Q: What does r2SCAN meta-GGA give for CrRh₂Te₄ [C2/m]?
A: The log moment slope with log volume is 0.53 and the hydrostatic bulk modulus is 60.1 GPa.

Task: estimate the r2SCAN meta-GGA result for Y₆CAs₂ [P2₁/c].
Answer: log moment slope with log volume 0.61 and hydrostatic bulk modulus 62.8 GPa

Task: estimate the r2SCAN+rVV10 result for CrZrSe4 [P2/m].
Answer: log moment slope with log volume 0.30 and hydrostatic bulk modulus 37.3 GPa

Q: What does r2SCAN meta-GGA give for Fe2RhPd [P4/mmm]?
A: The log moment slope with log volume is 0.33 and the hydrostatic bulk modulus is 190 GPa.

Task: estimate the r2SCAN meta-GGA result for TiVWCo₉ [R3m].
Answer: log moment slope with log volume 2.18 and hydrostatic bulk modulus 232 GPa

Task: estimate the r2SCAN meta-GGA result for V₂CoRh₃ [Cmmm].
Answer: log moment slope with log volume 2.82 and hydrostatic bulk modulus 223 GPa

Task: estimate the r2SCAN+rVV10 result for Ca₆RhSb₂ [P6̄2m].
Answer: log moment slope with log volume 0.43 and hydrostatic bulk modulus 41.9 GPa

Task: estimate the r2SCAN meta-GGA result for FeRuPtGa [F4̄3m].
Answer: log moment slope with log volume 0.43 and hydrostatic bulk modulus 221 GPa

Q: What does r2SCAN meta-GGA give for FeNi₃B₂ [Fmm2]?
A: The log moment slope with log volume is 0.99 and the hydrostatic bulk modulus is 256 GPa.

Q: What does r2SCAN meta-GGA give for CaSc₂Mg₃ [P4/mmm]?
A: The log moment slope with log volume is 0.41 and the hydrostatic bulk modulus is 40.5 GPa.

Q: What does r2SCAN meta-GGA give for SrCaRuO4 [I4mm]?
A: The log moment slope with log volume is 0.07 and the hydrostatic bulk modulus is 153 GPa.

Task: estimate the r2SCAN meta-GGA result for Hf₄Fe₃Rh [Pmmm].
Answer: log moment slope with log volume 2.45 and hydrostatic bulk modulus 164 GPa

Q: What does r2SCAN meta-GGA give for AgCuSbS₄ [Imma]?
A: The log moment slope with log volume is -0.13 and the hydrostatic bulk modulus is 64.2 GPa.

Q: What does r2SCAN meta-GGA give for Ba₂GaAl₃ [Pmm2]?
A: The log moment slope with log volume is -1.95 and the hydrostatic bulk modulus is 37.8 GPa.

Q: What does r2SCAN meta-GGA give for V₂Se₃ [P1̄]?
A: The log moment slope with log volume is 0.40 and the hydrostatic bulk modulus is 66.7 GPa.

Q: What does r2SCAN meta-GGA give for MgHf₂Co₂Ir₂Al [P4̄m2]?
A: The log moment slope with log volume is 1.67 and the hydrostatic bulk modulus is 176 GPa.

Q: What does r2SCAN+U give for Sr₃Mo₂O₇ [Immm]?
A: The log moment slope with log volume is 0.62 and the hydrostatic bulk modulus is 154 GPa.

Q: What does r2SCAN meta-GGA give for TaFe₉Al₂ [P4/mmm]?
A: The log moment slope with log volume is 0.85 and the hydrostatic bulk modulus is 173 GPa.

Q: What does r2SCAN meta-GGA give for Mn₃Al₅ [Cmmm]?
A: The log moment slope with log volume is 1.12 and the hydrostatic bulk modulus is 98.8 GPa.

Q: What does r2SCAN meta-GGA give for CaRuO₃ (calcium ruthenium trioxide) [P6₃22]?
A: The log moment slope with log volume is 0.08 and the hydrostatic bulk modulus is 112 GPa.

Q: What does r2SCAN meta-GGA give for TiNb3S6 [P6322]?
A: The log moment slope with log volume is 0.70 and the hydrostatic bulk modulus is 95.5 GPa.

Task: estimate the r2SCAN meta-GGA result for orthorhombic Cu₂MnGeS₄.
Answer: log moment slope with log volume 0.09 and hydrostatic bulk modulus 77.1 GPa

Task: estimate the r2SCAN meta-GGA result for BiCu₂F₈ [I422].
Answer: log moment slope with log volume -0.43 and hydrostatic bulk modulus 37.5 GPa

Q: What does r2SCAN meta-GGA give for Mg₂MnTi₂S₆ [C2/m]?
A: The log moment slope with log volume is 0.34 and the hydrostatic bulk modulus is 72.3 GPa.